DFT-HSE06 predicts that a (101) slab of Zn₂Cu₄Ca (~8 Å thick, indexed on the ordered crystal's axes, outermost Cu replaced by Mn) has a density of states within about 0.2 eV of the Fermi level of 0.399 states/eV per atom, a spin polarisation near the Fermi level of -6.82 % and a largest spin moment on one atom of 4.279 μB.

EV93 gives the (1 0 1) surface plane of Gd₂O₂Te (I4/mmm) (3.7 Å thin film) an ionization energy of 2.97 eV.

TM gives a neutral H interstitial in Pt5AgSi (P4/mmm) (28-atom cell, from the pure elements) (remark: doubtful: it includes the strain energy of another functional's geometry) a formation energy of 0.08 eV.

r²SCAN+D3(BJ)-ATM gives neutral Va(V) in VNbTi (P4/nmm) (24-atom simulation cell, with respect to the elemental phases) a formation energy of 2.50 eV.

DFT-PBEsol gives neutral v(Pb) in NbFePb₂O₆ (Amm2) (supercell of 30 atoms) (remark: not the ground state) a density of states within about 0.4 eV of the Fermi level of 0.201 states/eV per atom, a spin polarisation near the Fermi level of -30.88 % and a largest spin moment on one atom of 3.227 μB.

DFT-HSE06 predicts that Ni(Ti) (14-fold site) in omega-Ti (1 in every 36 substituted) has a density of states within about 0.4 eV of the Fermi level of 0.639 states/eV per atom.

r²SCAN+rVV10 predicts that a neutral Co vacancy in Fe3Co4Si (I4/mmm) (32-atom cell, from the pure elements) (remark: doubtful: it includes the strain energy of another functional's geometry) has a formation energy of 1.82 eV.

LAK predicts that ordered YTa₀.₅Nb₀.₅N₂O (Pm) has a formation energy of -2.20 eV/atom.

DFT-HSE06 gives a neutral Mg vacancy in MgGe2I6 (P-1) (36-atom cell) a computed widest gap near the Fermi level of 2.714 eV.

DFT-r2SCAN predicts that the (11-20) surface plane of ScYAsTe (R3m) (4.0 Å thin film) has a work function of 3.90 eV.

DFT-r2SCAN gives a neutral Pd vacancy in Zr4RuPd (P4/mmm) (24-atom cell) a density of states within about 0.4 eV of the Fermi level of 0.817 states/eV per atom.

DFT-PBEsol gives neutral In(Al) in AlIn₅As₆ (P-1) (supercell of 48 atoms) a density of states within about 0.4 eV of the Fermi level of 0.482 states/eV per atom.

DFT-r2SCAN predicts that the (0 0 1) surface plane of Sn₂PdLa₈ (C2/m) (6.4 Å thin film) has a work function of 2.97 eV.

DFT-PBEsol predicts that Pb(In) in InRhFeHf (F-43m) (1 in every 8 substituted) has a substitution energy of 1.03 eV.

DFT (LDA) predicts that the (010) surface of Ba2SnGe (Amm2) (10.3 Å film) has a work function of 1.67 eV.

HSE12s gives the (10-10) surface plane of Mo₆Nb (R-3) (6.8 Å thin film) a work function of 4.35 eV.

DFT-PBEsol gives Co substituting for Zn in ilmenite-type ZnSiO3 (R-3) (1 in 8) a net spin moment of the cell of 3 μB and a largest spin moment on one atom of 2.497 μB.

HISS+SOC predicts that Na4UO5 (I4/m) has a computed smallest direct gap of 4.953 eV.

DFT (LDA) gives Zn₂Y₄Ge₂AsN₇ (Cm) (near configuration) (remark: doubtful: it includes the strain energy of another functional's geometry) an interaction energy of the pair (negative for attraction) of 3.967 eV.

DFT-PBEsol predicts that MnCuTlSe₂ (I-4m2) (remark: not the ground state; doubtful: the moment doesn't fit the electron count, so bands are partly filled on this k-mesh) has a largest spin moment on one atom of 3.992 μB.

DFT-HSE06 gives neutral v(Al) (site 2 of 3) in Al₆Ni₅Pt (P4/mmm) (48-atom simulation cell, with respect to the elemental phases) (remark: doubtful: it includes the strain energy of another functional's geometry) a formation energy of 1.95 eV.

DFT-HSE06 predicts that NaIn2BiI6 (R3) has a computed widest gap near the Fermi level of 2.569 eV and a computed gap between filled and empty levels of 2.569 eV.

PET-OMat-S (machine-learned potential) predicts that P(N) in perovskite ZrLaNO₂ (1 in every 8 substituted) has a substitution energy of 2.13 eV.

PET-OMat-S (machine-learned potential) gives neutral v(Ta) (site 1 of 2) in ordered Ta₀.₅Nb₀.₅N (P-62m) (36-atom simulation cell, with respect to the elemental phases) a formation energy of 2.52 eV.

HSE03 predicts that RhLaLiSi₂ (F222) has a computed band gap of 0.00 eV.

DFT-HSE06 predicts that the (1 1 0) surface plane of PdCoTiZr (P4mm) (6.3 Å thin film) has a density of states within about 0.2 eV of the Fermi level of 0.672 states/eV per atom.

r²SCAN+rVV10 gives Sn₄Pd₇NiHf₄ (P-43m) a volume of 17.1 Å³/atom.

DFT-PBEsol predicts that the (11-20) surface plane of ordered AlP₀.₆As₀.₂Sb₀.₂ (R3m) (6.0 Å thin film) (remark: doubtful: the gap is so narrow that the bands may be crossed or inverted) has a computed smallest direct gap of 0.019 eV.

DFT-HSE06 gives a (110) slab of MoNb₄ (slab thickness ca. 10 Å, Miller indices {310} in the underlying cubic lattice, Ta substitution at the outermost Nb positions) a density of states within about 0.2 eV of the Fermi level of 0.755 states/eV per atom.

PBEsol+SOC gives Ga substituting for Ge in BaSrPtGe (R3m) (1 in 7) a substitution energy of 0.29 eV.

optPBE-vdW predicts that Sb substituting for Sn (11-fold site) in LaRhSn5 (P4/mmm) (1 in 20) (remark: doubtful: it includes the strain energy of another functional's geometry) has a substitution energy of 0.25 eV.

DFT-r2SCAN predicts that Cl(B) (site 2 of 3) in YB₄ (P4/mbm) (1 in every 32 substituted) has a lattice constant a of 7.174 Å, a lattice constant c of 4.084 Å, a mean distance from the doped site to its 3 nearest neighbours of 2.023 Å and a change in volume per atom of 3.621 %.